formula; space group; method; remark; top zone-centre optical mode [cm^-1]
CoFe2B2; No. 127; r2SCAN meta-GGA; "doubtful; without LO-TO splitting"; 744
Mg3Ba4; No. 139; DFT (PBEsol); without LO-TO splitting; 170
Ti3HfP2; No. 107; DFT (PBEsol); without LO-TO splitting; 402
NbCs2SeCl5; No. 107; DFT (PBEsol); without LO-TO splitting; 336
SnZnO3; No. 30; rigid-ion Morse (force field); without LO-TO splitting; 801
W2Ca2N5; No. 12; DFT (PBEsol); without LO-TO splitting; 946
AuPtNb; No. 63; DFT (PBEsol); without LO-TO splitting; 215
ZrFe6Ge4; No. 166; DFT (PBEsol); "not the ground state; without LO-TO splitting"; 334
Ni3Ti3Ge2Si; No. 189; DFT (PBEsol); without LO-TO splitting; 394
ZnCaO2; No. 62; DFT-LDA; without LO-TO splitting; 629
Al4GaN5; No. 87; PET-OMat-S (machine-learned potential); without LO-TO splitting; 676
Ag6Au2Mn; No. 12; DFT (PBEsol); without LO-TO splitting; 179
W4NbTa; No. 164; DFT (PBEsol); without LO-TO splitting; 263
Pd3Mn2; No. 139; DFT (PBEsol); "not the ground state; without LO-TO splitting"; 230
Zn2PdLaSi; No. 44; DFT (PBEsol); without LO-TO splitting; 311
Cd5SeTe4; No. 44; PET-OMat-S (machine-learned potential); without LO-TO splitting; 167
IrTa3Zr2; No. 194; MACE-MPA-0 (machine-learned potential); without LO-TO splitting; 126
W5V4Nb; No. 123; SevenNet-0 (machine-learned potential); without LO-TO splitting; 243
InZnAgSe3; No. 8; SevenNet-0 (machine-learned potential); without LO-TO splitting; 201
In2Y6N; No. 225; PET-OMat-S (machine-learned potential); without LO-TO splitting; 378
MgLaY; I4mm; DFT (PBEsol); without LO-TO splitting; 203
CuNi4Se8; No. 216; DFT (PBEsol); without LO-TO splitting; 274
IrLaSbO6; No. 149; MACE-MPA-0 (machine-learned potential); without LO-TO splitting; 626
Cr3C2; No. 167; DFT-LDA; without LO-TO splitting; 739